Simulation summary

[harmonic transition-state theory on r2SCAN+rVV10//rev-vdW-DF2] RuOF3(ads) → RuF3(ads) + O(ads) on the Ru(0001) surface (remark: the same calculation in rev-vdW-DF2 missed its lab check on barriers): log10(k1/s⁻¹), forward step, T = 200 °C = 7.6, log10(k1/s⁻¹), forward step, T = 300 °C = 8.5, log10(k1/s⁻¹), forward step, T = 400 °C = 9.2, log10 of the reverse rate constant in s⁻¹ at 300 °C, per site at unit coverages = 1.5
[harmonic transition-state theory on optB88-vdW//rev-vdW-DF2] the reaction MoCl5* → MoCl4* + Cl* on Mo(110) precovered with 10.7 NH per nm², 1.12 nm² cell (remark: the same calculation in rev-vdW-DF2 missed its lab check on clean surfaces' barriers; the layer rearranges into a higher form than its reference, and a lower one may exist; an adsorbed state may be short-lived; the barrier may be too high, as the path starts above the reactants' lowest state; may be too fast, as any rise to the separated fragments isn't counted): log10(k1/s⁻¹), forward step, T = 200 °C = -2.0, log10(k1/s⁻¹), forward step, T = 300 °C = 0.5, log10(k1/s⁻¹), forward step, T = 400 °C = 2.2